Relaxed structures from a DFT study of an adatom of Mg on free-standing monolayer 2H-MoSe2

They can include metastable forms and reference structures, such as a clean host or a free molecule. Learned potentials proposed many of the starting structures, and made any amorphous part.

A slab (MgMo36Se72, charge -2), relaxed in r2SCAN+rVV10:
109
Lattice="19.822 0 0 -9.911 17.1663 0 0 0 19" pbc="T T F"
Se 3.306 1.908 6.738
Se 6.61 1.908 6.732
Se 9.914 1.908 6.732
Se 13.218 1.907 6.738
Se -1.648 4.763 6.741
Se 1.654 4.768 6.737
Se 4.958 4.77 6.733
Se 8.262 4.77 6.732
Se 11.567 4.77 6.732
Se 14.87 4.767 6.737
Se -3.301 7.63 6.737
Se 0.004 7.63 6.736
Se 3.308 7.633 6.738
Se 6.611 7.632 6.738
Se 9.913 7.632 6.739
Se 13.216 7.633 6.737
Se -4.958 10.496 6.741
Se -1.649 10.493 6.736
Se 1.661 10.496 6.741
Se -3.303 13.354 6.737
Se 0.005 13.353 6.738
Se -4.954 16.214 6.738
Se -1.649 16.213 6.733
Se 1.656 16.214 6.738
Se 0.003 1.897 6.752
Se 16.522 1.897 6.752
Se 4.968 10.497 6.752
Se 8.262 10.493 6.755
Se 11.556 10.498 6.751
Se -6.614 13.359 6.752
Se 3.316 13.358 6.752
Se 6.624 13.361 6.784
Se 9.9 13.361 6.782
Se -8.257 16.214 6.755
Se 4.96 16.214 6.755
Se 8.262 16.197 6.782
Mo 0.016 -0.001 8.414
Mo 3.314 0.006 8.396
Mo 6.612 0.001 8.386
Mo 9.912 0.002 8.386
Mo 13.21 0.005 8.396
Mo 16.508 -0.001 8.414
Mo -1.649 2.86 8.4
Mo 1.659 2.864 8.394
Mo 4.96 2.864 8.387
Mo 8.263 2.863 8.384
Mo 11.564 2.864 8.386
Mo 14.866 2.864 8.394
Mo -3.301 5.722 8.389
Mo 0.003 5.723 8.39
Mo 3.308 5.722 8.388
Mo 6.61 5.721 8.386
Mo 9.914 5.721 8.386
Mo 13.217 5.723 8.387
Mo -4.953 8.585 8.389
Mo -1.648 8.585 8.388
Mo 1.655 8.585 8.39
Mo 4.96 8.581 8.394
Mo 8.262 8.577 8.396
Mo 11.565 8.581 8.394
Mo -6.607 11.446 8.4
Mo -3.301 11.446 8.389
Mo 0.004 11.445 8.39
Mo 3.309 11.447 8.4
Mo 6.619 11.434 8.414
Mo 9.906 11.435 8.414
Mo -8.252 14.319 8.414
Mo -4.949 14.31 8.394
Mo -1.649 14.308 8.387
Mo 1.652 14.31 8.394
Mo 4.953 14.32 8.414
Mo 8.262 14.307 8.457
Se 3.315 1.914 10.046
Se 6.613 1.91 10.038
Se 9.912 1.91 10.038
Se 13.21 1.914 10.045
Se -1.649 4.774 10.045
Se 1.657 4.773 10.043
Se 4.96 4.769 10.04
Se 8.262 4.767 10.038
Se 11.565 4.769 10.04
Se 14.868 4.774 10.042
Se -3.3 7.631 10.04
Se 0.002 7.631 10.041
Se 3.304 7.627 10.042
Se 6.609 7.621 10.046
Se 9.915 7.621 10.045
Se 13.22 7.627 10.042
Se -4.949 10.49 10.045
Se -1.649 10.491 10.041
Se 1.652 10.49 10.045
Se -3.297 13.353 10.043
Se -0.001 13.353 10.042
Se -4.944 16.218 10.046
Se -1.649 16.215 10.04
Se 1.646 16.218 10.046
Se 0.01 1.92 10.055
Se 16.515 1.921 10.055
Se 4.951 10.48 10.056
Se 8.262 10.467 10.071
Se 11.573 10.48 10.055
Se 6.584 13.338 10.09
Se 9.94 13.338 10.091
Se -6.591 13.353 10.055
Se 3.293 13.353 10.056
Se -8.234 16.227 10.07
Se 4.937 16.227 10.071
Se 8.262 16.244 10.091
Mg 8.26 14.305 12.268

A slab (MgMo36Se72, charge -2, net moment 2 μB), relaxed in r2SCAN+rVV10:
109
Lattice="19.822 0 0 -9.911 17.1663 0 0 0 19" pbc="T T F"
Se 0.001 1.897 6.747
Se 3.304 1.906 6.735
Se 6.608 1.907 6.728
Se 9.912 1.907 6.729
Se 13.216 1.907 6.734
Se 16.519 1.897 6.748
Se -1.651 4.762 6.737
Se 1.652 4.766 6.733
Se 4.956 4.769 6.729
Se 8.26 4.769 6.728
Se 11.564 4.769 6.729
Se 14.868 4.767 6.733
Se -3.303 7.629 6.733
Se 0.002 7.629 6.733
Se 3.306 7.631 6.733
Se 6.609 7.631 6.735
Se 9.911 7.631 6.734
Se 13.214 7.632 6.734
Se -4.961 10.494 6.737
Se -1.651 10.492 6.732
Se 1.659 10.494 6.737
Se 4.966 10.496 6.747
Se 11.554 10.496 6.747
Se -6.616 13.357 6.748
Se -3.305 13.352 6.734
Se 0.003 13.352 6.733
Se 3.314 13.358 6.748
Se -4.956 16.213 6.734
Se -1.651 16.212 6.729
Se 1.654 16.213 6.734
Se 8.26 10.492 6.75
Se 6.621 13.359 6.777
Se 9.898 13.359 6.778
Se -8.26 16.213 6.75
Se 4.957 16.212 6.75
Se 8.26 16.198 6.777
Mo 3.311 0.003 8.392
Mo 6.61 0 8.383
Mo 9.91 0 8.383
Mo 13.208 0.004 8.392
Mo -1.65 2.859 8.396
Mo 1.655 2.863 8.39
Mo 4.958 2.863 8.383
Mo 8.259 2.862 8.38
Mo 11.563 2.863 8.383
Mo 14.862 2.864 8.39
Mo -3.303 5.722 8.386
Mo 0.001 5.721 8.386
Mo 3.305 5.722 8.384
Mo 6.608 5.719 8.383
Mo 9.912 5.72 8.383
Mo 13.215 5.721 8.384
Mo -4.954 8.584 8.386
Mo -1.651 8.584 8.384
Mo 1.654 8.584 8.386
Mo 4.956 8.58 8.39
Mo 8.261 8.576 8.392
Mo 11.562 8.58 8.39
Mo -6.609 11.445 8.396
Mo -3.303 11.444 8.386
Mo 0.002 11.444 8.386
Mo 3.307 11.445 8.396
Mo 6.616 11.434 8.41
Mo 9.903 11.432 8.41
Mo -8.253 14.319 8.41
Mo -4.952 14.309 8.39
Mo -1.65 14.307 8.384
Mo 1.649 14.309 8.39
Mo 4.953 14.319 8.41
Mo 8.259 14.307 8.449
Mo -9.898 17.164 8.41
Mo 6.595 17.163 8.41
Se 3.312 1.913 10.041
Se 6.61 1.909 10.034
Se 9.909 1.909 10.034
Se 13.208 1.913 10.042
Se -1.651 4.772 10.041
Se 1.655 4.772 10.039
Se 4.957 4.768 10.036
Se 8.26 4.766 10.034
Se 11.563 4.768 10.036
Se 14.865 4.773 10.039
Se -3.302 7.63 10.037
Se 0 7.63 10.037
Se 3.302 7.626 10.039
Se 6.607 7.62 10.041
Se 9.913 7.62 10.042
Se 13.218 7.627 10.038
Se -4.952 10.489 10.041
Se -1.651 10.49 10.037
Se 1.65 10.489 10.041
Se -3.299 13.352 10.039
Se -0.003 13.352 10.039
Se -4.946 16.217 10.042
Se -1.651 16.214 10.036
Se 1.644 16.217 10.042
Se 0.007 1.919 10.051
Se 16.512 1.919 10.05
Se 4.95 10.479 10.052
Se 8.26 10.466 10.066
Se 11.57 10.479 10.052
Se 6.584 13.338 10.085
Se 9.936 13.338 10.084
Se -6.593 13.352 10.051
Se 3.291 13.352 10.051
Se -8.238 16.225 10.066
Se 4.935 16.225 10.066
Se 8.26 16.241 10.085
Mg 8.258 14.306 12.272

A slab (MgMo36Se72, charge +2), relaxed in HSE06:
109
Lattice="19.6876 0 0 -9.8438 17.05 0 0 0 19" pbc="T T F"
Se 9.844 1.899 7.043
Se 8.204 4.737 7.042
Se 11.484 4.737 7.042
Se -3.284 7.574 7.046
Se 3.284 7.574 7.047
Se 6.566 7.576 7.043
Se 9.844 7.577 7.042
Se 13.122 7.576 7.043
Se -4.926 10.42 7.046
Se -1.643 10.418 7.043
Se 1.643 10.418 7.043
Se 4.927 10.42 7.047
Se 0 13.264 7.043
Se -1.643 16.107 7.046
Se 1.643 16.107 7.047
Se 0 1.89 7.137
Se 3.284 1.896 7.09
Se 6.561 1.899 7.058
Se 13.127 1.899 7.058
Se 16.404 1.896 7.09
Se -1.646 4.723 7.078
Se 1.647 4.723 7.078
Se 4.925 4.733 7.058
Se 14.763 4.733 7.058
Se 0 7.565 7.054
Se 8.208 10.419 7.058
Se 11.48 10.419 7.058
Se -6.577 13.263 7.078
Se -3.292 13.268 7.054
Se 3.292 13.268 7.054
Se 6.577 13.263 7.078
Se 9.844 13.258 7.09
Se -8.207 16.106 7.137
Se -4.931 16.115 7.078
Se 4.931 16.115 7.078
Se 8.208 16.106 7.137
Mo 6.573 0.005 8.712
Mo 9.844 0.004 8.696
Mo 13.115 0.005 8.712
Mo 4.934 2.849 8.726
Mo 8.208 2.847 8.699
Mo 11.48 2.847 8.699
Mo 14.754 2.849 8.726
Mo 0 5.679 8.721
Mo 3.291 5.691 8.712
Mo 6.569 5.686 8.699
Mo 9.844 5.684 8.694
Mo 13.119 5.686 8.699
Mo 16.397 5.691 8.712
Mo -1.643 8.524 8.697
Mo 1.643 8.524 8.697
Mo 4.925 8.524 8.696
Mo 8.205 8.519 8.699
Mo 11.483 8.519 8.699
Mo 14.763 8.524 8.696
Mo -3.283 11.366 8.697
Mo 0 11.367 8.692
Mo 3.284 11.366 8.697
Mo 6.561 11.356 8.712
Mo 9.844 11.353 8.726
Mo 13.127 11.356 8.712
Mo -4.926 14.211 8.721
Mo -1.64 14.211 8.697
Mo 1.641 14.211 8.697
Mo 4.926 14.211 8.721
Mo 0 0 8.787
Mo 3.305 0.02 8.76
Mo 16.383 0.02 8.76
Mo 1.67 2.853 8.76
Mo 18.018 2.853 8.76
Mo 8.208 14.178 8.76
Mo 11.48 14.178 8.76
Se -1.638 10.421 10.346
Se 1.638 10.421 10.346
Se 0 13.259 10.346
Se 3.324 1.92 10.4
Se 6.589 1.901 10.364
Se 9.844 1.897 10.35
Se 13.099 1.901 10.364
Se 16.364 1.92 10.4
Se 0 1.973 10.408
Se 8.21 4.74 10.35
Se 11.478 4.74 10.35
Se -1.661 4.779 10.379
Se 1.661 4.779 10.379
Se 4.94 4.756 10.364
Se 14.748 4.756 10.364
Se -3.286 7.592 10.354
Se 0 7.591 10.355
Se 3.287 7.592 10.354
Se 6.565 7.577 10.35
Se 9.844 7.57 10.35
Se 13.123 7.577 10.35
Se -4.913 10.408 10.354
Se 4.913 10.408 10.354
Se 8.195 10.394 10.364
Se 11.493 10.394 10.364
Se -6.536 13.223 10.379
Se 6.536 13.223 10.379
Se 9.844 13.212 10.4
Se -3.27 13.255 10.355
Se 3.27 13.255 10.355
Se -8.135 16.064 10.407
Se -4.875 16.099 10.379
Se -1.626 16.101 10.354
Se 1.626 16.101 10.354
Se 4.875 16.099 10.379
Se 8.135 16.064 10.408
Mg 0 0 11.958

A slab (MgMo36Se72, charge +1, net moment 1 μB), relaxed in HSE06:
109
Lattice="19.6876 0 0 -9.8438 17.05 0 0 0 19" pbc="T T F"
Se 0 1.886 6.929
Se 3.283 1.895 6.897
Se 6.562 1.896 6.877
Se 9.844 1.896 6.869
Se 13.126 1.896 6.877
Se 16.405 1.895 6.897
Se -1.644 4.726 6.891
Se 1.643 4.726 6.891
Se 4.923 4.734 6.877
Se 8.204 4.736 6.868
Se 11.484 4.736 6.868
Se 14.764 4.734 6.877
Se -3.282 7.575 6.872
Se 0 7.569 6.877
Se 3.282 7.575 6.872
Se 6.564 7.577 6.869
Se 9.844 7.577 6.868
Se 13.124 7.577 6.869
Se -4.925 10.42 6.872
Se -1.642 10.418 6.87
Se 1.642 10.418 6.87
Se 4.924 10.42 6.872
Se 8.205 10.419 6.877
Se 11.482 10.419 6.877
Se -6.572 13.263 6.891
Se -3.288 13.265 6.877
Se 0 13.263 6.87
Se 3.288 13.265 6.877
Se 6.572 13.263 6.891
Se 9.844 13.259 6.897
Se -8.211 16.107 6.929
Se -4.929 16.11 6.891
Se -1.642 16.105 6.872
Se 1.642 16.105 6.872
Se 4.929 16.11 6.891
Se 8.211 16.107 6.929
Mo 6.568 0.003 8.53
Mo 9.844 0.002 8.521
Mo 13.119 0.003 8.53
Mo 4.93 2.846 8.537
Mo 8.206 2.844 8.522
Mo 11.482 2.844 8.522
Mo 14.758 2.846 8.537
Mo 0 5.679 8.537
Mo 3.286 5.687 8.53
Mo 6.566 5.684 8.522
Mo 9.844 5.683 8.519
Mo 13.121 5.684 8.522
Mo 16.401 5.686 8.53
Mo -1.642 8.524 8.522
Mo 1.642 8.524 8.522
Mo 4.923 8.524 8.521
Mo 8.204 8.521 8.522
Mo 11.484 8.521 8.522
Mo 14.764 8.524 8.521
Mo -3.283 11.366 8.522
Mo 0 11.366 8.519
Mo 3.283 11.366 8.522
Mo 6.562 11.36 8.53
Mo 9.844 11.357 8.537
Mo 13.125 11.36 8.53
Mo -4.925 14.21 8.537
Mo -1.641 14.21 8.522
Mo 1.641 14.21 8.522
Mo 4.925 14.21 8.537
Mo 0 0 8.586
Mo 3.294 0.014 8.557
Mo 16.393 0.014 8.558
Mo 1.659 2.846 8.558
Mo 18.028 2.845 8.558
Mo 8.209 14.19 8.557
Mo 11.478 14.19 8.558
Se 0 1.938 10.213
Se 3.31 1.911 10.206
Se 6.578 1.898 10.181
Se 9.844 1.896 10.173
Se 13.11 1.898 10.181
Se 16.378 1.911 10.206
Se 4.933 4.747 10.181
Se 8.207 4.738 10.172
Se 11.48 4.738 10.172
Se 14.754 4.747 10.181
Se -1.652 4.758 10.191
Se 1.652 4.758 10.191
Se -3.284 7.585 10.176
Se 0 7.584 10.176
Se 3.284 7.585 10.176
Se 6.564 7.577 10.173
Se 9.844 7.573 10.172
Se 13.124 7.577 10.173
Se -4.917 10.413 10.176
Se -1.64 10.42 10.171
Se 1.639 10.42 10.171
Se 4.917 10.413 10.175
Se 8.199 10.404 10.181
Se 11.488 10.404 10.181
Se -6.549 13.24 10.191
Se 6.549 13.24 10.191
Se 9.844 13.228 10.206
Se -3.276 13.258 10.176
Se 0 13.26 10.171
Se 3.276 13.258 10.176
Se -8.166 16.081 10.213
Se -4.897 16.101 10.191
Se -1.633 16.102 10.176
Se 1.633 16.102 10.176
Se 4.897 16.101 10.191
Se 8.165 16.081 10.213
Mg 0 0 12.132

A slab (MgMo36Se72, charge +1, net moment 1 μB), relaxed in HSE06:
109
Lattice="19.6876 0 0 -9.8438 17.05 0 0 0 19" pbc="T T F"
Se 0 1.886 6.927
Se 3.284 1.896 6.896
Se 6.563 1.896 6.879
Se 9.844 1.896 6.871
Se 13.125 1.896 6.879
Se 16.404 1.896 6.896
Se -1.644 4.727 6.891
Se 1.644 4.727 6.891
Se 4.924 4.735 6.879
Se 8.204 4.736 6.87
Se 11.484 4.736 6.87
Se 14.764 4.735 6.879
Se -3.282 7.576 6.874
Se 0 7.57 6.878
Se 3.282 7.576 6.874
Se 6.564 7.577 6.871
Se 9.844 7.577 6.87
Se 13.124 7.577 6.871
Se -4.924 10.419 6.874
Se -1.642 10.419 6.872
Se 1.642 10.419 6.872
Se 4.924 10.419 6.874
Se 8.205 10.418 6.879
Se 11.483 10.418 6.879
Se -6.572 13.263 6.891
Se -3.288 13.265 6.878
Se 0 13.262 6.872
Se 3.288 13.265 6.878
Se 6.572 13.263 6.891
Se 9.844 13.258 6.896
Se -8.21 16.107 6.927
Se -4.928 16.11 6.891
Se -1.642 16.105 6.874
Se 1.642 16.105 6.874
Se 4.928 16.11 6.891
Se 8.21 16.107 6.927
Mo 6.568 0.002 8.532
Mo 9.844 0.002 8.523
Mo 13.12 0.002 8.532
Mo 4.93 2.846 8.538
Mo 8.206 2.844 8.524
Mo 11.482 2.844 8.524
Mo 14.758 2.846 8.538
Mo 0 5.679 8.537
Mo 3.286 5.687 8.532
Mo 6.566 5.684 8.524
Mo 9.844 5.683 8.521
Mo 13.122 5.684 8.524
Mo 16.401 5.687 8.532
Mo -1.642 8.524 8.524
Mo 1.642 8.524 8.524
Mo 4.924 8.524 8.523
Mo 8.204 8.521 8.524
Mo 11.484 8.521 8.524
Mo 14.764 8.524 8.523
Mo -3.283 11.366 8.524
Mo 0 11.367 8.522
Mo 3.283 11.366 8.524
Mo 6.562 11.36 8.532
Mo 9.844 11.358 8.538
Mo 13.126 11.36 8.532
Mo -4.925 14.21 8.537
Mo -1.641 14.21 8.524
Mo 1.641 14.21 8.524
Mo 4.926 14.21 8.537
Mo 0 0 8.584
Mo 3.295 0.014 8.557
Mo 16.393 0.014 8.557
Mo 1.66 2.846 8.557
Mo 18.028 2.846 8.557
Mo 8.209 14.19 8.557
Mo 11.479 14.19 8.557
Se 0 1.937 10.211
Se 3.309 1.91 10.206
Se 6.577 1.898 10.182
Se 9.844 1.896 10.175
Se 13.111 1.898 10.182
Se 16.379 1.91 10.206
Se 4.933 4.747 10.182
Se 8.207 4.738 10.174
Se 11.481 4.738 10.174
Se 14.755 4.746 10.182
Se -1.652 4.757 10.191
Se 1.652 4.757 10.191
Se -3.284 7.584 10.177
Se 0 7.583 10.178
Se 3.285 7.584 10.177
Se 6.564 7.577 10.175
Se 9.844 7.573 10.174
Se 13.124 7.577 10.175
Se -4.917 10.413 10.177
Se -1.639 10.42 10.173
Se 1.64 10.42 10.173
Se 4.918 10.413 10.177
Se 8.2 10.405 10.182
Se 11.488 10.405 10.182
Se -6.55 13.241 10.191
Se 6.55 13.241 10.191
Se 9.844 13.229 10.206
Se -3.276 13.258 10.178
Se 0 13.26 10.173
Se 3.276 13.258 10.178
Se -8.166 16.081 10.211
Se -4.898 16.102 10.191
Se -1.633 16.102 10.177
Se 1.633 16.102 10.177
Se 4.898 16.102 10.191
Se 8.166 16.081 10.211
Mg 0 0 12.13

A slab (MgMo36Se72), relaxed in HSE06:
109
Lattice="19.6876 0 0 -9.8438 17.05 0 0 0 19" pbc="T T F"
Se 0 1.881 6.603
Se 3.28 1.894 6.585
Se 6.562 1.895 6.574
Se 9.844 1.894 6.572
Se 13.126 1.895 6.574
Se 16.408 1.894 6.585
Se -1.64 4.729 6.583
Se 1.641 4.729 6.583
Se 4.922 4.736 6.574
Se 8.203 4.736 6.571
Se 11.485 4.736 6.571
Se 14.766 4.736 6.574
Se -3.281 7.577 6.574
Se 0 7.574 6.577
Se 3.281 7.577 6.574
Se 6.562 7.579 6.572
Se 9.844 7.578 6.571
Se 13.126 7.579 6.572
Se -4.923 10.421 6.574
Se -1.641 10.42 6.574
Se 1.641 10.42 6.574
Se 4.923 10.421 6.574
Se 8.203 10.42 6.574
Se 11.484 10.42 6.574
Se -6.569 13.266 6.582
Se -3.285 13.264 6.577
Se 0 13.262 6.574
Se 3.285 13.264 6.577
Se 6.569 13.266 6.583
Se 9.844 13.263 6.585
Se -8.215 16.11 6.603
Se -4.929 16.107 6.582
Se -1.642 16.103 6.574
Se 1.642 16.103 6.574
Se 4.929 16.107 6.582
Se 8.215 16.11 6.603
Mo 3.283 0.007 8.238
Mo 6.564 0.002 8.226
Mo 9.844 0.001 8.223
Mo 13.124 0.002 8.226
Mo 16.405 0.007 8.238
Mo 1.648 2.84 8.238
Mo 4.927 2.845 8.227
Mo 8.204 2.843 8.222
Mo 11.484 2.843 8.222
Mo 14.761 2.845 8.227
Mo 18.04 2.84 8.238
Mo -3.283 5.684 8.226
Mo 0 5.682 8.23
Mo 3.283 5.684 8.226
Mo 6.564 5.684 8.222
Mo 9.844 5.684 8.221
Mo 13.124 5.684 8.222
Mo -4.922 8.525 8.223
Mo -1.641 8.525 8.224
Mo 1.641 8.525 8.224
Mo 4.922 8.525 8.223
Mo 8.203 8.524 8.222
Mo 11.485 8.524 8.222
Mo -6.563 11.365 8.226
Mo -3.282 11.367 8.224
Mo 0 11.367 8.224
Mo 3.282 11.367 8.224
Mo 6.563 11.365 8.226
Mo 9.844 11.362 8.227
Mo -4.924 14.21 8.23
Mo -1.641 14.209 8.224
Mo 1.641 14.209 8.224
Mo 4.924 14.21 8.23
Mo 8.208 14.204 8.238
Mo 11.48 14.204 8.238
Mo 0 0 8.273
Se 0 1.912 9.909
Se 3.296 1.903 9.891
Se 6.568 1.897 9.876
Se 9.844 1.896 9.873
Se 13.12 1.897 9.876
Se 16.392 1.903 9.891
Se -1.644 4.743 9.882
Se 1.644 4.743 9.882
Se 4.927 4.74 9.876
Se 8.205 4.737 9.871
Se 11.483 4.737 9.871
Se 14.761 4.74 9.876
Se -3.282 7.58 9.875
Se 0 7.58 9.876
Se 3.282 7.58 9.875
Se 6.563 7.578 9.873
Se 9.844 7.577 9.871
Se 13.125 7.578 9.873
Se -4.921 10.418 9.875
Se -1.64 10.42 9.874
Se 1.641 10.42 9.874
Se 4.921 10.418 9.875
Se 8.203 10.414 9.876
Se 11.485 10.414 9.876
Se 9.844 13.245 9.891
Se -6.559 13.255 9.882
Se -3.28 13.261 9.876
Se 0 13.261 9.874
Se 3.28 13.261 9.876
Se 6.559 13.255 9.882
Se -8.188 16.095 9.909
Se -4.914 16.103 9.882
Se -1.639 16.103 9.875
Se 1.639 16.103 9.875
Se 4.915 16.103 9.882
Se 8.189 16.095 9.909
Mg 0 0 12.429

A slab (MgMo36Se72), relaxed in HSE06:
109
Lattice="19.6876 0 0 -9.8438 17.05 0 0 0 19" pbc="T T F"
Se 0 1.88 6.608
Se 3.279 1.893 6.589
Se 6.561 1.894 6.578
Se 9.844 1.893 6.575
Se 13.126 1.894 6.578
Se 16.408 1.893 6.589
Se -1.641 4.727 6.587
Se 1.64 4.727 6.587
Se 4.921 4.735 6.578
Se 8.203 4.736 6.574
Se 11.485 4.736 6.574
Se 14.766 4.735 6.578
Se -3.281 7.576 6.577
Se 0 7.573 6.58
Se 3.281 7.576 6.577
Se 6.562 7.578 6.575
Se 9.844 7.578 6.574
Se 13.125 7.578 6.575
Se -4.923 10.42 6.577
Se -1.641 10.419 6.577
Se 1.641 10.419 6.577
Se 4.923 10.42 6.577
Se 8.203 10.42 6.578
Se 11.484 10.42 6.578
Se -6.57 13.265 6.587
Se -3.286 13.263 6.58
Se 0 13.261 6.577
Se 3.285 13.263 6.58
Se 6.569 13.265 6.587
Se 9.844 13.263 6.589
Se -8.216 16.109 6.608
Se -4.929 16.106 6.587
Se -1.643 16.103 6.577
Se 1.642 16.103 6.577
Se 4.929 16.106 6.587
Se 8.215 16.11 6.608
Mo 3.283 0.006 8.243
Mo 6.564 0.001 8.23
Mo 9.844 0 8.226
Mo 13.123 0.001 8.23
Mo 16.404 0.007 8.243
Mo 1.647 2.839 8.243
Mo 4.927 2.844 8.231
Mo 8.204 2.842 8.225
Mo 11.483 2.842 8.225
Mo 14.761 2.844 8.231
Mo 18.04 2.839 8.243
Mo -3.283 5.684 8.23
Mo 0 5.681 8.234
Mo 3.283 5.684 8.23
Mo 6.563 5.684 8.225
Mo 9.844 5.683 8.224
Mo 13.124 5.684 8.225
Mo -4.922 8.525 8.226
Mo -1.641 8.524 8.228
Mo 1.641 8.524 8.228
Mo 4.922 8.525 8.226
Mo 8.203 8.523 8.225
Mo 11.484 8.523 8.225
Mo -6.563 11.364 8.23
Mo -3.282 11.366 8.228
Mo 0 11.366 8.227
Mo 3.282 11.366 8.228
Mo 6.563 11.364 8.23
Mo 9.844 11.361 8.231
Mo -4.924 14.209 8.234
Mo -1.641 14.208 8.228
Mo 1.641 14.208 8.228
Mo 4.924 14.209 8.234
Mo 8.208 14.203 8.243
Mo 11.479 14.203 8.243
Mo 0 0 8.279
Se 0 1.911 9.914
Se 3.296 1.903 9.895
Se 6.568 1.897 9.879
Se 9.844 1.895 9.876
Se 13.119 1.897 9.879
Se 16.391 1.903 9.895
Se -1.645 4.743 9.886
Se 1.644 4.743 9.886
Se 4.927 4.739 9.879
Se 8.204 4.737 9.875
Se 11.483 4.737 9.875
Se 14.761 4.739 9.879
Se -3.283 7.579 9.878
Se 0 7.579 9.879
Se 3.282 7.579 9.878
Se 6.563 7.577 9.876
Se 9.844 7.576 9.875
Se 13.124 7.577 9.876
Se -4.921 10.417 9.878
Se -1.641 10.419 9.877
Se 1.64 10.419 9.877
Se 4.921 10.417 9.878
Se 8.202 10.413 9.879
Se 11.485 10.413 9.879
Se 9.844 13.244 9.895
Se -6.559 13.254 9.886
Se -3.28 13.26 9.879
Se 0 13.26 9.877
Se 3.279 13.26 9.879
Se 6.558 13.254 9.886
Se -8.188 16.094 9.914
Se -4.914 16.102 9.886
Se -1.639 16.102 9.878
Se 1.638 16.102 9.878
Se 4.914 16.102 9.886
Se 8.188 16.094 9.914
Mg 0 0 12.426

A slab (MgMo36Se72, charge +2), relaxed in rev-vdW-DF2:
109
Lattice="19.8217 0 0 -9.9108 17.1661 0 0 0 19" pbc="T T F"
Se 3.309 1.91 7.045
Se 6.607 1.912 7.017
Se 9.911 1.911 7.003
Se 13.214 1.912 7.017
Se 16.513 1.91 7.045
Se -1.658 4.757 7.035
Se 1.658 4.757 7.035
Se 4.96 4.766 7.017
Se 8.261 4.769 7.002
Se 11.561 4.769 7.002
Se 14.862 4.766 7.017
Se -3.307 7.626 7.007
Se 0 7.617 7.015
Se 3.306 7.626 7.007
Se 6.611 7.627 7.003
Se 9.911 7.628 7.002
Se 13.211 7.627 7.003
Se -4.96 10.49 7.007
Se -1.654 10.489 7.005
Se 1.654 10.489 7.005
Se 4.96 10.49 7.007
Se 8.263 10.488 7.017
Se 11.559 10.488 7.017
Se 9.911 13.345 7.045
Se -6.62 13.352 7.035
Se -3.314 13.357 7.015
Se 0 13.354 7.005
Se 3.314 13.357 7.015
Se 6.62 13.352 7.035
Se -4.962 16.223 7.035
Se -1.653 16.217 7.007
Se 1.653 16.217 7.007
Se 4.962 16.223 7.035
Se 0 1.906 7.086
Se -8.261 16.213 7.086
Se 8.261 16.213 7.086
Mo 3.327 0.021 8.736
Mo 6.618 0.006 8.694
Mo 9.911 0.005 8.68
Mo 13.204 0.006 8.694
Mo 16.494 0.02 8.736
Mo 1.682 2.871 8.736
Mo 4.969 2.869 8.706
Mo 8.264 2.866 8.682
Mo 11.557 2.866 8.682
Mo 14.853 2.869 8.706
Mo 18.14 2.871 8.736
Mo 0 5.716 8.702
Mo 3.314 5.728 8.694
Mo 6.614 5.724 8.682
Mo 9.911 5.722 8.677
Mo 13.207 5.724 8.682
Mo 16.508 5.728 8.694
Mo -1.655 8.581 8.681
Mo 1.655 8.581 8.681
Mo 4.96 8.581 8.679
Mo 8.261 8.576 8.682
Mo 11.561 8.576 8.682
Mo 14.862 8.581 8.68
Mo -3.307 11.443 8.681
Mo 0 11.444 8.677
Mo 3.307 11.443 8.681
Mo 6.607 11.432 8.694
Mo 9.911 11.429 8.707
Mo 13.215 11.432 8.694
Mo -4.96 14.308 8.702
Mo -1.652 14.309 8.681
Mo 1.652 14.309 8.681
Mo 4.96 14.308 8.702
Mo 8.265 14.274 8.736
Mo 11.557 14.274 8.736
Mo 0 0 8.755
Se 3.345 1.931 10.399
Se 6.633 1.914 10.368
Se 9.911 1.91 10.356
Se 13.189 1.914 10.368
Se 16.477 1.931 10.399
Se 0 1.979 10.397
Se -1.672 4.808 10.382
Se 1.672 4.808 10.382
Se 4.974 4.787 10.368
Se 8.266 4.772 10.356
Se 11.556 4.772 10.356
Se 14.848 4.787 10.368
Se -3.31 7.642 10.359
Se 0 7.64 10.36
Se 3.31 7.642 10.359
Se 6.61 7.628 10.356
Se 9.911 7.621 10.356
Se 13.212 7.628 10.356
Se -4.948 10.479 10.359
Se -1.65 10.491 10.352
Se 1.65 10.491 10.352
Se 4.948 10.479 10.359
Se 8.252 10.465 10.368
Se 11.57 10.465 10.368
Se -6.583 13.315 10.382
Se -3.294 13.346 10.36
Se 0 13.35 10.352
Se 3.294 13.346 10.36
Se 6.583 13.315 10.382
Se 9.911 13.304 10.399
Se -8.197 16.176 10.397
Se -4.912 16.21 10.382
Se -1.638 16.212 10.359
Se 1.638 16.211 10.359
Se 4.912 16.21 10.382
Se 8.197 16.177 10.396
Mg 0 0 11.998
